First-principles data

DFT-r2SCAN predicts that Fe interstitial migration in niobium silicide (NbSi2) (P6222, no. 180) has a Bader charge of Fe (at the transition state) of -0.59 e, a magnetic moment of Fe (at the transition state) of 1.83 μB, a relaxation volume (at the transition state) of 15.8 Å³, a shortest Fe-Si distance (at the transition state) of 2.10 Å and a shortest Fe-Nb distance (at the transition state) of 2.38 Å.
RPBE//rev-vdW-DF2 predicts that Co(Me-amd)2 adsorbed on Co/Si-terminated CoSi(100) precovered with 2.6 N(CH3)2 per nm² (1.56 nm² cell, Me-amd: N,N'-dimethylacetamidinate) (remark: the same calculation in rev-vdW-DF2 missed its lab check on clean surfaces) has an adsorption energy (negative if bound) of 0.43 eV and a change in adsorption energy from the clean surface (positive if weaker) of 2.86 eV.